Computed values

LDA run on triclinic SrSbS4 in P-1 finished: hole mass (harmonic mean over directions) = 1.139 m_e
r2SCAN+rVV10 run on Mn2GeCl6 in C2/m, spins parallel finished: net magnetic moment = 1.1 μB per atom
r2SCAN+rVV10 run on NbCu2CoAl2 in Pmma, +2% uniaxial strain along [010] finished: volume = 13 Å³ per atom
HSE06+D3(BJ) run on C6H11NO2 in P-1, +0.5% uniaxial strain along [010] (remark: doubtful: a label or description may not fit the structure that was computed) finished: mean electron effective mass = 2.07 electron masses